Computed values

- dissociation step *CH3C(CH2)O → *CH3CO + *CH2 on the (110) facet of Mo: RPBE//rev-vdW-DF2 (remark: not checked against measurements) reaction energy relative to isolated adsorbed species, without coadsorbate interactions -0.16 eV
- dissociation of adsorbed Al(CH3)3Cl into adsorbed Al(CH3)3 and Cl on W(110): optB88-vdW//rev-vdW-DF2 (remark: this method puts whole depositions too far uphill; a bond is so stretched that an adsorbate may be little more than its pieces) reaction energy relative to isolated adsorbed species, without coadsorbate interactions 0.07 eV
- pristine Co(0001), reaction [C2H5O]* + Hf(NMe2)4 → NMe2* + [C2H5O]Hf(NMe2)3 (Hf(NMe2)4 = tetrakis(dimethylamido)hafnium) at a full inhibitor layer of ethanol (bound by EtOH → C2H5O* + ½ H2; 5.4 per nm²), 1.47 nm² of surface per supercell: r2SCAN+rVV10 (remark: not checked against measurements) ΔE, separated reactants → adsorbed products -0.41 eV
- conversion of adsorbed CHC(O)CH2O and adsorbed oxygen into adsorbed CHC(O)CHO and adsorbed OH on Cu(111): rev-vdW-DF2 (remark: not checked against measurements) reaction energy relative to isolated adsorbed species, without coadsorbate interactions -0.30 eV